Q: What does PBEsol ΔSCF on r²SCAN+rVV10 geometries give for a C atom (bonded to 2 H, C and S) of intact adsorbed HexSH on monoclinic HfO2(-111) hydroxylated to 2.3 bridged and 2.3 terminal OH groups/nm² (coverage 0.76 per nm²) (remark: its lab check passed, but had no case like this)?
A: The C 1s BE (vs. E_vac of the adsorbate-free surface, one-point calibration to experiment) is 290.51 eV.

Q: What does PBEsol ΔSCF on r²SCAN+rVV10 geometries give for a C atom (bonded to H, C and S, and to 2 Mo of the surface) of intact adsorbed thiophene on Mo(110) (clean surface) (coverage 0.89 per nm²) (remark: its lab check passed, but had no case like this; at best metastable, as a reacted form is lower)?
A: The binding energy of the C 1s photoemission line (zero at the Fermi level, calibrated using one measured line) is 285.00 eV.

Task: estimate the PBEsol ΔSCF on r²SCAN+rVV10 geometries result for a C atom (in CH3; bonded to 3 H, and to Al and 2 Ru of the surface) of reacted Pt(MeCp)Me3 (split into C8H12Pt (on Al and Ru), CH3 (on Al and Ru) and H (on Ru)) on bare RuAl (110) substrate (coverage 1.00 per nm²) (remark: its lab check passed, but had no case like this; other products may be lower).
Answer: binding energy of the C 1s photoemission line (zero at the Fermi level, calibrated using one measured line) 284.24 eV

Q: What does PBEsol ΔSCF on r²SCAN+rVV10 geometries give for a C atom (in C4H12N2Sn; bonded to 3 H and N; C-N 1.44 Å) of the adsorbed product of the step O-Sn(NMe2)3* + H → O-Sn(NMe2)2* + HNMe2 (earlier: Sn(NMe2)4 binds at O-H and loses NMe2 as HNMe2) on low-cristobalite SiO2 (101) facet terminated by single silanols at 4.9/nm² (coverage 0.61 per nm²) (remark: its lab check passed, but had no case like this; the product may have lower forms)?
A: The C 1s BE (vs. E_vac of the adsorbate-free surface, one-point calibration to experiment) is 291.49 eV.

Q: What does RPBE ΔSCF on r²SCAN+rVV10 geometries give for a C atom (in CF; bonded to F, and to 3 Al of the surface) of reacted CF2 (split into CF (on Al) and F (on Al)) on Al(111) (clean surface) (coverage 0.91 per nm²) (remark: its lab check passed, but had no case like this; other products may be lower)?
A: The binding energy of the C 1s photoemission line (zero at the Fermi level, calibrated using one measured line) is 283.67 eV.

Task: estimate the HSE06 ΔSCF on r²SCAN+rVV10 geometries result for a C atom (bonded to O and 2 C) of gaseous 4-methylamino-3-penten-2-one (Hacnac) (isolated molecule).
Answer: C 1s BE (vs. E_vac, one-point calibration to experiment) 292.05 eV and C 1s chemical shift referenced to the carbon atom bonded to 4 H in the free CH4 molecule 1.21 eV

Task: estimate the RPBE ΔSCF on r²SCAN+rVV10 geometries result for a C atom (bonded to O and Co, and to Si and Ti of the surface) of intact adsorbed CoCp(CO)2 on clean (001)-oriented C54 TiSi2 surface (coverage 0.64 per nm²) (remark: its lab check passed, but had no case like this; the thin slab distorts; the surface is metastable, as it has a lower form; at best metastable, as a reacted form is lower; a bond of the surface opens).
Answer: binding energy of the C 1s photoemission line (zero at the Fermi level, calibrated using one measured line) 285.10 eV

Task: estimate the PBEsol ΔSCF on r²SCAN+rVV10 geometries result for a C atom (in C7H6O; bonded to H and 2 C; one of 5 alike) of reacted benzaldehyde (inserted into a surface Si-Si bond) on (2×1)-reconstructed Si(100) surface with each dimer atom capped by one Cl (coverage 0.85 per nm²) (remark: its lab check passed, but had no case like this; other products may be lower).
Answer: C 1s BE (vs. E_vac of the adsorbate-free surface, one-point calibration to experiment) 289.44 eV

Task: estimate the RPBE ΔSCF on r²SCAN+rVV10 geometries result for a C atom (bonded to H, 2 C and Ru, and to W of the surface; one of 2 alike) of intact adsorbed Ru(EtCp)2 on bare W(110) (coverage 0.88 per nm²) (remark: its lab check passed, but had no case like this; partly dissociated, with a bond stretched by over 18%).
Answer: binding energy of the C 1s photoemission line (zero at the Fermi level, calibrated using one measured line) 284.50 eV

Q: What does PBEsol ΔSCF on r²SCAN+rVV10 geometries give for a C atom (in C4H14HfN3; bonded to 3 H and N; one of 4 alike) of the adsorbed product of the step N-Hf(NMe2)3* + NH3 → N-Hf(NH2)(NMe2)2* + HNMe2 (earlier: Hf(NMe2)4 binds at N-H and loses NMe2 as HNMe2) on (0001) surface of β-Si3N4 with NH2 and NH coverages of 6.0 and 6.0 nm⁻² (coverage 0.67 per nm²) (remark: its lab check passed, but had no case like this; the product may have lower forms)?
A: The C 1s BE (vs. E_vac of the adsorbate-free surface, one-point calibration to experiment) is 289.20 eV.

Q: What does PBEsol ΔSCF on HSE06 geometries give for the mean line of the regular C atoms inside the 4H-SiC in a stack of SiO2 on 4H-SiC(11-20) (remark: one small model of the interface)?
A: The C 1s XPS peak position in binding energy (4H-SiC VBM at zero, calibrated to one measured peak) is 282.27 eV.

Q: What does RPBE ΔSCF on r²SCAN+rVV10 geometries give for a C atom (bonded to O, and to Ir of the surface) of intact adsorbed CO on Ir(111) with one fcc-bound O atom per four top-layer Ir atoms (2×2 periodicity) (coverage 0.98 per nm²)?
A: The binding energy of the C 1s photoemission line (zero at the Fermi level, calibrated using one measured line) is 285.90 eV.

Task: estimate the RPBE ΔSCF on r²SCAN+rVV10 geometries result for a C atom (bonded to H, 2 C and Hf; one of 5 alike) of intact adsorbed HfCp(NMe2)3 on Cu(111) (clean surface) (coverage 0.67 per nm²) (remark: its lab check passed, but had no case like this; a charge-transfer final state, so the main line may lie higher).
Answer: binding energy of the C 1s photoemission line (zero at the Fermi level, calibrated using one measured line) 285.30 eV

Task: estimate the PBEsol ΔSCF on r²SCAN+rVV10 geometries result for a C atom (in C6H18HfN3; bonded to 3 H and N; C-N 1.46 Å) of the adsorbed product of the step Hf(NMe2)4 → Hf(NMe2)3* + NMe2* on bare AlN(10-10) (coverage 1.08 per nm²) (remark: its lab check passed, but had no case like this; the product may have lower forms).
Answer: C 1s BE (vs. E_vac of the adsorbate-free surface, one-point calibration to experiment) 290.29 eV

Q: What does RPBE ΔSCF on r²SCAN+rVV10 geometries give for a C atom (in CH3In; bonded to 3 H and In) of reacted InMe3 (split into CH3In (on Ru) and 2 × CH3 (on Ru)) on Ru(0001)-p(2×2)-O (θ = 1/4, hcp sites) (coverage 0.99 per nm²) (remark: its lab check passed, but had no case like this; other products may be lower)?
A: The binding energy of the C 1s photoemission line (zero at the Fermi level, calibrated using one measured line) is 283.84 eV.

Task: estimate the r²SCAN ΔSCF on r²SCAN+rVV10 geometries result for a C atom (bonded to 3 H and N; one of 8 alike) of intact adsorbed Zr(NMe2)4 on clean amorphous InGaZnO4 surface (coverage 0.86 per nm²) (remark: its lab check passed, but had no case like this; one small patch, and a learned potential made the glass; partly dissociated, with a bond stretched by over 18%).
Answer: C 1s BE (vs. E_vac of the adsorbate-free surface, one-point calibration to experiment) 291.27 eV